Calculated properties

* In2MnCdCl6 [R-3, No. 148]: r2SCAN+U+rVV10 energy above hull 31 meV/atom, density 3.94 g/cm³
* Zn2InSbO6 [C2/c]: r²SCAN energy above hull 91 meV/atom, cohesive energy 4.09 eV/atom, density 5.73 g/cm³, formation energy with spin-orbit coupling -1.593 eV/atom
* NiRhCu4 [P4/mmm]: r²SCAN interband ε2 (3 eV) 11, interband ε2 (5 eV) 5.7
* YNaP2O7 [P21, No. 4]: r2SCAN + spin-orbit coupling valence spin splitting 0.00 meV, conduction spin splitting 0.00 meV
* MnLi2Cl6 [P21/c, No. 14]: HSE06 sizes of the largest moments within atomic spheres (Mn) 3.19 μB
* Al6RhFe5 [Cmmm, No. 65]: r²SCAN largest spin moment within a sphere 2.29 μB
* NaZn(SO4)F [C2/c]: r²SCAN bulk over shear modulus 2.33, longitudinal sound speed 5.52 km/s, transverse sound speed 2.88 km/s, mean sound speed 3.23 km/s, Debye temperature 425 K, minimum lattice thermal conductivity 1.2 W/(m K)
* AlAgMg2 [Amm2, No. 38]: r²SCAN interband ε2 (3 eV) 8.3, interband ε2 (5 eV) 1.8
* AgPd4Sr [F-43m, No. 216]: r²SCAN states at the Fermi level 0.60 per eV per atom
* CaTi3O7 [Pnma]: r²SCAN bulk modulus 47 GPa
* Zn12CoMg [C2/m, No. 12]: r²SCAN states at the Fermi level 0.24 per eV per atom
* Zn6Cu6Sr [Immm, No. 71]: r²SCAN plasma frequency 5.43 eV, rms Fermi velocity 7.16 ×10⁵ m/s, resistivity times mean free path 12.9 ×10⁻¹⁶ Ω m², lowest plasma frequency 5.02 eV, highest plasma frequency 6.11 eV, resistivity times mean free path along best axis 10.7 ×10⁻¹⁶ Ω m²